Calculated properties

The (0001) surface of NiCu (R-3m) (slab: large) was studied in r2SCAN meta-GGA, where its Ead of C using r²SCAN equals 4.07 eV, its ΔE_CH3* (r2SCAN) equals 0.84 eV and its r2SCAN adsorption energy of C relative to that of CH3 equals 3.23 eV.
Within r2SCAN meta-GGA, YSc12Zr6Pt45 (R3m, #160) is found to have a mass density of 15.78 g/cc, a signed distance to the hull of all other phases (positive above) of 50 meV atom⁻¹, an energy of cohesion of 6.46 eV/atom and a density of states at the Fermi energy of 0.19 per eV per atom.
Li2CdGeS4 (I-4) was studied in G0W0@r2SCAN (with r2SCAN's spin-orbit coupling added), where its smallest direct bandgap in single-shot GW (G₀W₀) with spin–orbit effects equals 4.39 eV and its computed offset of the smallest direct gap above the band gap in G0W0 with SOC equals 0.00 eV.
Within r2SCAN+rVV10, potassium metatitanate (K2TiO3) (Cmcm, #63) is found to have a volume of 15.6 A^3/atom.